Task: estimate the r²SCAN + spin-orbit coupling result for PdGeSeS2 (C2/m) (remark: The undoped crystal's own electrons and holes change the coefficient by 10 μV/K or more up to 10¹⁸ per cm³ at 900 K, and the second set's often at heavier doping and lower temperature too. Those values hang on the gap, and on giving electrons and holes the same relaxation time. r2SCAN usually makes a gap too narrow. HSE06 gives these bands a gap of 2.03 eV).
Answer: undoped Seebeck coefficient with scattering by density of states (600 K) -622 μV/K and undoped Seebeck coefficient with scattering by density of states (900 K) -452 μV/K